Simulation summary

According to DFT (r2SCAN), orthorhombic ZnPd2PtO6 in Cmmm (remark: without LO-TO splitting) has a highest optical phonon frequency at Γ of 736 cm⁻¹.